{"compound": "amorphous indium gallium zinc oxide with an atomic ratio of In:Ga:Zn = 1:2:1", "system": "O atom (bonded to 1 In and 2 Ga; 2.73 Å from the defect) at an O vacancy holding two H (charge +2; as one H on metal and a hydroxyl; the missing O was bonded to 2 In, 1 Ga and 1 Zn; nearest metals Zn at 2.0 Å, In at 2.2 Å, In at 2.3 Å, Ga at 2.5 Å and In at 3.4 Å)", "method": "HSE06 on r2SCAN geometries", "remark": "such values missed their lab check; a learned potential made the glass", "¹⁷O quadrupolar coupling constant C_Q [MHz]": 6.13}
{"compound": "amorphous oxide of In and Zn in the atomic ratio 2:1", "system": "O atom (bonded to 3 In and 1 Zn; 3.25 Å from the defect) at interstitial H (charge +1; as a hydroxyl; nearest metals Zn at 2.4 Å, Zn at 2.5 Å, In at 2.6 Å, Zn at 2.6 Å and Zn at 3.0 Å)", "method": "HSE06 on r2SCAN geometries", "remark": "such values missed their lab check; a learned potential made the glass", "¹⁷O quadrupolar coupling constant C_Q [MHz]": 1.67}
{"compound": "amorphous oxide of In and Zn in the atomic ratio 1:1", "system": "O atom (bonded to 1 In and 3 Zn; 2.81 Å from the defect) at an O vacancy with one H 4.1 Å away (charge -1; as H on metal; the missing O was bonded to 2 In and 2 Zn; the metals nearest to the vacant site are Zn at 1.6 Å, In at 1.8 Å, In at 2.5 Å, In at 3.1 Å and Zn at 3.3 Å)", "method": "DFT-r2SCAN", "remark": "such values missed their lab check; a learned potential made the glass; metals trap two of the electrons, and in HSE06 such forms are almost never as stable as charge +1", "¹⁷O quadrupolar coupling constant C_Q [MHz]": 2.03, "EFG asymmetry parameter η": 0.58}
{"compound": "amorphous oxide of Ga and Zn in the atomic ratio 1:2", "system": "O atom (bonded to 2 Ga and 1 Zn; 2.86 Å from the defect) at interstitial H (charge -1; as a hydroxyl; nearest metals Ga at 2.3 Å, Zn at 2.4 Å, Zn at 2.6 Å, Zn at 2.7 Å and Zn at 3.0 Å)", "method": "DFT-r2SCAN", "remark": "such values missed their lab check; a learned potential made the glass; metals trap two of the electrons, and in HSE06 such forms are almost never as stable as charge +1; includes a lasting rearrangement of the glass", "¹⁷O quadrupolar coupling constant C_Q [MHz]": 5.42, "EFG asymmetry parameter η": 0.39}
{"compound": "amorphous oxide of In and Ga in the atomic ratio 2:1", "system": "O atom (bonded to 4 In; 3.21 Å from the defect) at interstitial H (charge -1; as a hydroxyl; nearest metals In at 2.4 Å, In at 2.5 Å, In at 2.5 Å, In at 2.9 Å and Ga at 3.2 Å)", "method": "DFT-r2SCAN", "remark": "such values missed their lab check; a learned potential made the glass; it may ionize in a larger cell; metals trap two of the electrons, and in HSE06 such forms are almost never as stable as charge +1; includes a lasting rearrangement of the glass; the sign means little, as η is near 1", "¹⁷O quadrupolar coupling constant C_Q [MHz]": -2.22, "EFG asymmetry parameter η": 0.90}
{"compound": "amorphous oxide of Ga and Zn in the atomic ratio 1:5", "system": "O atom (bonded to 2 Ga and 2 Zn; to 2 Ga and 1 Zn without the defect; 3.85 Å from the defect) at an O vacancy with one H 2.3 Å away (charge -1; as H on metal; the missing O was bonded to 2 Ga and 1 Zn; the metals nearest to the vacant site are Ga at 1.6 Å, Ga at 1.8 Å, Zn at 2.5 Å, Zn at 2.9 Å and Zn at 3.3 Å)", "method": "HSE06 on r2SCAN geometries", "remark": "such values missed their lab check; a learned potential made the glass; metals trap two of the electrons, and in HSE06 such forms are almost never as stable as charge +1; the sign means little, as η is near 1", "¹⁷O quadrupolar coupling constant C_Q [MHz]": -4.75}
{"compound": "amorphous indium gallium zinc oxide with an atomic ratio of In:Ga:Zn = 1:3:2", "system": "O atom (bonded to 3 Ga at 1.86 to 1.92 Å), undefected host, quenched structure no. 6", "method": "LAK on r2SCAN geometries", "remark": "such values missed their lab check; a learned potential made the glass", "¹⁷O quadrupolar coupling constant C_Q [MHz]": 4.41}
{"compound": "amorphous indium gallium zinc oxide with an atomic ratio of In:Ga:Zn = 2:1:2", "system": "O atom (bonded to 2 In and 1 Ga at 1.82 to 2.18 Å), undefected host, quenched structure no. 6", "method": "r2SCAN with semicore states", "remark": "such values missed their lab check; a learned potential made the glass", "¹⁷O quadrupolar coupling constant C_Q [MHz]": 4.68}
{"compound": "amorphous oxide of In and Zn in the atomic ratio 1:3", "system": "O atom (bonded to 1 In and 3 Zn; 3.79 Å from the defect) at an O vacancy (charge 0; the missing O was bonded to 4 Zn; nearest metals Zn at 1.6 Å, Zn at 1.8 Å, Zn at 1.9 Å, Zn at 2.1 Å and Zn at 3.5 Å)", "method": "HSE06 on r2SCAN geometries", "remark": "such values missed their lab check; a learned potential made the glass; the sign means little, as η is near 1", "¹⁷O quadrupolar coupling constant C_Q [MHz]": -2.72}
{"compound": "amorphous indium gallium zinc oxide with an atomic ratio of In:Ga:Zn = 3:1:1", "system": "O atom (bonded to 3 In and 1 Ga; 3.91 Å from the defect) at interstitial H (charge -1; as H on metal; nearest metals In at 1.7 Å, Ga at 2.4 Å, Ga at 2.9 Å, In at 2.9 Å and In at 3.2 Å)", "method": "HSE06 on r2SCAN geometries", "remark": "such values missed their lab check; a learned potential made the glass; usually not the lowest form at this charge", "¹⁷O quadrupolar coupling constant C_Q [MHz]": 1.12}
{"compound": "amorphous oxide of In and Zn in the atomic ratio 1:5", "system": "O atom (bonded to 4 Zn at 1.94 to 2.00 Å) (the 3rd highest in coupling of 3 such), undefected host, quenched structure no. 3", "method": "r2SCAN with semicore states", "remark": "such values missed their lab check; a learned potential made the glass", "¹⁷O quadrupolar coupling constant C_Q [MHz]": 1.45}
{"compound": "amorphous indium gallium zinc oxide with an atomic ratio of In:Ga:Zn = 10:1:1", "system": "O atom (bonded to 3 In and 1 Zn; 3.13 Å from the defect) at an O vacancy (charge +2; the missing O was bonded to 4 In; nearest metals In at 2.0 Å, In at 2.2 Å, In at 2.3 Å, In at 2.3 Å and Ga at 3.4 Å)", "method": "DFT-r2SCAN", "remark": "such values missed their lab check; a learned potential made the glass", "¹⁷O quadrupolar coupling constant C_Q [MHz]": -1.57, "EFG asymmetry parameter η": 0.32}
{"compound": "amorphous In-Zn oxide (In:Zn = 1:2)", "system": "O atom (bonded to 2 In and 2 Zn; 2.88 Å from the defect) at an O vacancy (charge +2; the missing O was bonded to 1 In and 3 Zn; nearest metals Zn at 2.1 Å, Zn at 2.3 Å, In at 2.6 Å, Zn at 2.9 Å and Zn at 2.9 Å)", "method": "DFT-r2SCAN", "remark": "such values missed their lab check; a learned potential made the glass; the sign means little, as η is near 1", "¹⁷O quadrupolar coupling constant C_Q [MHz]": 1.93, "EFG asymmetry parameter η": 0.94}
{"compound": "amorphous In-Ga-Zn oxide (In:Ga:Zn = 1:1:4)", "system": "O atom (bonded to 1 In and 3 Zn; 3.29 Å from the defect) at an O vacancy (charge 0; the missing O was bonded to 1 In and 2 Zn; nearest metals Zn at 1.6 Å, Zn at 1.7 Å, In at 1.8 Å, Zn at 2.8 Å and In at 3.0 Å)", "method": "DFT-r2SCAN", "remark": "such values missed their lab check; a learned potential made the glass", "¹⁷O quadrupolar coupling constant C_Q [MHz]": -1.26, "EFG asymmetry parameter η": 0.61}
{"compound": "amorphous indium gallium zinc oxide with an atomic ratio of In:Ga:Zn = 5:1:3", "system": "O atom (bonded to 3 In and 1 Zn at 2.03 to 2.22 Å), undefected host, quenched structure no. 6", "method": "LAK on r2SCAN geometries", "remark": "such values missed their lab check; a learned potential made the glass", "¹⁷O quadrupolar coupling constant C_Q [MHz]": -1.18}
{"compound": "amorphous InGaZnO4 (cooled at 270 K/ps)", "system": "O atom (bonded to 1 In, 2 Ga and 1 Zn; to 1 In, 1 Ga and 1 Zn without the defect; 2.67 Å from the defect) at an O vacancy with one H 4.0 Å away (charge +1; as H on metal; the missing O was bonded to 1 In and 2 Zn; the metals nearest to the vacant site are Zn at 1.8 Å, In at 2.2 Å, Zn at 2.3 Å, In at 2.8 Å and Ga at 3.1 Å)", "method": "LAK on r2SCAN geometries", "remark": "such values missed their lab check; a learned potential made the glass; includes a lasting rearrangement of the glass", "¹⁷O quadrupolar coupling constant C_Q [MHz]": -3.59}